## MgZnSe₂ [P-4m2, no. 115], Na_Mg, alloy with ordered site occupancies
DFT-HSE06 results
minimum Na–Se interatomic distance in charge state +1: 2.71 angstrom
off-center displacement of Na (charge state +1): 1.92 angstrom